ordered In0.25Al0.75P in No. 215, H at an interstitial site, chemically ordered alloy by r2SCAN with HSE06 band edges (remark: a lower state may be missing; the host's gap may be too narrow) -> (+/-) level relative to the valence band maximum 1.37 eV, (+/-) level's depth below the conduction band minimum 1.03 eV
wurtzite GaN, substitutional As impurity at the N site paired with interstitial N, net magnetization 0 μB (q = +1), 1 μB (q = 0), metastable geometry for q = +1 by DFT (r2SCAN) (remark: the pair isn't bound at some charges; this method missed its lab check) -> (+/0) level relative to the valence band maximum 0.99 eV, (+/0) level's depth below the conduction band minimum 1.37 eV
rhombohedral perovskite LaAlO3, substitutional Ge impurity at the La site by DD-RSH-CAM (remark: r2SCAN misplaces the host's 4f levels; the host's gap may be too wide; this method missed its lab check) -> (+/-) level relative to the valence band maximum 3.00 eV, (+/-) level's depth below the conduction band minimum 3.41 eV
zinc-blende AlP in No. 216, substitutional vanadium impurity at the Al site by DD-RSH-CAM (remark: less sure for a partly filled d or f shell; this method missed its lab check) -> (0/-) level relative to the valence band maximum 2.04 eV, (0/-) level's depth below the conduction band minimum 0.45 eV
HfZrO4 in Pc, Zn on Hf's site, net spin 0 μB at charge 0 and 1 μB at charge -1 by HISS (remark: one charge is never the lowest (negative U); this method missed its lab check) -> (0/-) level relative to the valence band maximum 2.31 eV, (0/-) level's depth below the conduction band minimum 4.19 eV
Si2N2O in No. 36, substitutional Cr impurity at the Si site, spin magnetic moments of 3 and 4 μB in charge states -3 and -4, respectively by DFT (r2SCAN) (remark: one charge is never the lowest (negative U); the same atoms are lower as another defect; the spin is unsure; an unsure charge correction; one charge would lose its carrier to a band; this method missed its lab check) -> (3-/4-) level relative to the valence band maximum 5.64 eV, (3-/4-) level's depth below the conduction band minimum -0.02 eV
rhombohedral YOF, substitutional Pt impurity at the Y site by DD-RSH-CAM (remark: spin-orbit coupling matters here, and is left out; less sure for a partly filled d or f shell; the carriers may be the host's own; a charge may not be stable; the host's gap may be too wide) -> (3+/2+) level relative to the valence band maximum 1.48 eV, (3+/2+) level's depth below the conduction band minimum 7.05 eV
θ-Al2O3, substitutional Mg impurity at the Al site paired with a substitutional Si impurity at the Al site, ground-state configuration in each charge state by HSEsol (remark: the pair may not be bound; not checked against measurements) -> (0/2-) level relative to the valence band maximum 6.57 eV, pressure coefficient of ε(0/-2) − EV 21 meV/GPa, pressure coefficient of the (0/-2) transition level relative to the conduction band, as depth below the CBM 24 meV/GPa